Computed values

tetragonal La₂Ni₃RhAs₄ (#115)
functional: DFT-r2SCAN
bulk modulus: 125 GPa

monoclinic GaWMoO₆ (#7)
functional: r2SCAN+U
electron mass (at 9° from a): 2.1 m_e
electron mass (along b): 2.3 m_e
electron mass (at 9° from the normal to the ab plane): 9.7 m_e